the aqueous reaction CH3COOH + Al(OH)2(OAl(OH)2(H2O))(H2O) → Al(OH)2(OC(O)(CH3))(H2O) + Al(OH)3(H2O), undissociated molecules at 1 mol/L in pure water, no explicit solvent; ωB97M-V/SMD//B3LYP-D4 (remark: checked against only a few measurements); Gibbs free energy of reaction at 25 °C: 26.6 kJ mol⁻¹; electronic energy of reaction: 32.9 kJ mol⁻¹
process HF + Zr(OH)3(NHZr(OH)3) → Zr(OH)3(NH2) + ZrF(OH)3 in the aqueous phase, un-ionized molecules at 1 M in pure water, without explicit solvation; ωB97M-V/SMD//B3LYP-D4 (remark: checked against only a few measurements; the continuum hydrates HF too weakly); Gibbs free energy of reaction at 25 °C: -130.4 kJ mol⁻¹; electronic energy of reaction: -114.0 kJ mol⁻¹
the aqueous reaction NH2OH + GeH2(SiH3)2 → GeH2(ONH2)(SiH3) + SiH4, undissociated molecules at 1 mol/L in pure water, no explicit solvent; DLPNO-CCSD(T)/CBS//B3LYP-D4 plus ωB97M-V/SMD solvation (remark: checked against only a few measurements); Gibbs free energy of reaction at 25 °C: 9.0 kJ mol⁻¹
process NH3 + Si(OH)3(OB(OH)2) → B(OH)2(NH2) + Si(OH)4 in the aqueous phase, un-ionized molecules at 1 M in pure water, without explicit solvation; LC-ωPBE-D3(BJ)/SMD//B3LYP-D4 (remark: checked against only a few measurements); Gibbs free energy of reaction at 25 °C: 14.0 kJ mol⁻¹
process HF + P(O)(OH)2(OP(O)(OH)2) → P(O)F(OH)2 + H3PO4 in the aqueous phase, un-ionized molecules at 1 M in pure water, without explicit solvation; r2SCAN-D4/SMD//B3LYP-D4 (remark: checked against only a few measurements; the continuum hydrates HF too weakly); Gibbs free energy of reaction at 25 °C: -38.3 kJ mol⁻¹
conversion of HF and SiH2(OH)(SbH2) to SiH2F(OH) and SbH3 in an aqueous medium, un-ionized molecules at 1 M in pure water, without explicit solvation; DLPNO-CCSD(T)/CBS//B3LYP-D4 plus ωB97M-V/SMD solvation (remark: checked against only a few measurements; the continuum hydrates HF too weakly); Gibbs free energy of reaction at 25 °C: -115.3 kJ mol⁻¹
aqueous reaction SiF(NH2)2(N(SiH3)2) + H3PO4 → SiF(NH2)2(OP(O)(OH)2) + SiH3(NHSiH3), un-ionized molecules at 1 M in pure water, without explicit solvation; r2SCAN-D4/SMD//B3LYP-D4 (remark: checked against only a few measurements); Gibbs free energy of reaction at 25 °C: -48.0 kJ mol⁻¹
conversion of HF and InCl2(PH2)(H2O) to PH3 and InFCl2(H2O) in an aqueous medium, un-ionized molecules at 1 M in pure water, without explicit solvation; PBE0-D3(BJ)/SMD//B3LYP-D4 (remark: checked against only a few measurements; the continuum hydrates HF too weakly); Gibbs free energy of reaction at 25 °C: 8.3 kJ mol⁻¹